Simulation summary

LDA run on Rh₄SiP (R3̄m) finished: average DOS within approximately ±0.2 eV of the Fermi level = 0.499 states/eV per atom
AM05 run on MgIn₂GeN₄ (I4̄) finished: direction-averaged hole mass m_h (harmonic mean) = 0.308 mₑ
PBEsol run on Ac₄N₂Se₃ (C2/m) finished: mean first-shell distance at the Se site = 3.260 angstrom
HSE06 run on Zn4Sn3GeN8 (P1) finished: volume per atom = 12.9 Å3/atom
SevenNet-l3i5 (machine-learned potential) run on HfZrTi₂N₄ (Pmm2) finished: wavenumber of the lowest-lying optical phonon at the Brillouin zone centre (negative if imaginary) = 120.5 1/cm
PBEsol run on TiRuCoGa (F-43m), at 4 GPa finished: average DOS within approximately ±0.2 eV of the Fermi level = 0.133 states/eV per atom
PBEsol run on LaAuZn₂Ge (Fmm2) finished: average DOS within approximately ±0.4 eV of the Fermi level = 0.392 states/eV per atom
PET-MAD-S 1.6 (machine-learned potential) run on Ca₂Al₃SnGe₄ (Cm) finished: volume per atom = 22.7 Å3/atom
r2SCAN+SOC run on ordered Sr₀.₅Ca₀.₅Cl₂ (Cmmm) finished: calculated bandgap = 5.97 eV
PET-OMAD-S (machine-learned potential) run on trisilver arsenate (Ag₃AsO₄) (P4̄3n), +3% biaxial strain in (001), no Poisson relaxation finished: strain energy per atom = 12.22 meV/atom, avg. in-plane stress (+ = tension) = 4.016 GPa
LDA run on RbGaGeBrCl5 (P1) finished: volume per atom = 27.5 Å3/atom
RS-DDH run on RbAlSiO₄ (I4̄) finished: calculated E_g^dir = 8.376 eV
PET-OMat-S+D3(BJ) (machine-learned potential) run on Ga2CS (I-42d) (remark: without LO-TO splitting) finished: highest optical phonon frequency at Γ = 701 1/cm
SevenNet-l3i5 (machine-learned potential) run on MgIrP (P6̄m2) finished: wavenumber of the lowest-lying optical phonon at the Brillouin zone centre (negative if imaginary) = -82.74 1/cm
r²SCAN run on MgNiTh₂N₄ (Pmm2), +1.5% shear deformation between [001] and [100] finished: wavenumber of the lowest-lying optical phonon at the Brillouin zone centre (negative if imaginary) = 59.56 1/cm
LDA run on InGa2N2As (Imm2) finished: volume per atom = 15.7 Å3/atom
r2SCAN+D3(BJ) run on C₄F₁₂P₂ (P1̄), 1 GPa (remark: without LO-TO splitting) finished: highest optical phonon frequency at Γ = 1191 1/cm
r2SCAN+D3(BJ) run on Y₂In₂SeS₅ (Cm) finished: effective mass of electrons = 0.22 mₑ
PET-MAD-S 1.6 (machine-learned potential) run on Sr2In (I4/mmm) (remark: without LO-TO splitting) finished: highest optical phonon frequency at Γ = 101 1/cm
r²SCAN run on NaZn₂GaO₄ (I4̄2m) finished: wavenumber of the lowest-lying optical phonon at the Brillouin zone centre (negative if imaginary) = 143.3 1/cm, mean electronic dielectric constant ε_∞ = 3.597, static refractive index n(0) averaged over directions = 1.897, linear birefringence (e-ray index minus o-ray index) = 0.001
PBEsol run on K₂SiF₂Cl₄ (C2/m) finished: volume per atom = 22.5 Å3/atom
LDA run on HfSn₂GeO₈ (C2/m) (remark: doubtful: it includes the strain energy of another functional's geometry) finished: formation enthalpy = -2.44 eV/atom
r²SCAN run on Zr₄In (I4/m) finished: volume per atom = 22.8 Å3/atom
PBEsol run on TiMo7 (Cmmm) finished: average DOS within approximately ±0.2 eV of the Fermi level = 0.505 states/eV per atom, shear modulus (VRH average) = 116.9 GPa, modulus of elasticity (Hill average) = 305.0 GPa, Poisson's ratio from the Hill-averaged bulk and shear moduli = 0.304, polycrystalline longitudinal sound velocity = 6.520 km/s, v_t (polycrystal) = 3.457 km/s